First-principles data

GGA-PBEsol run on rhombohedral indium(III) telluride in R3̄m finished: D(E) averaged from about 0.2 eV below to about 0.2 eV above E_F = 0.278 states/eV per atom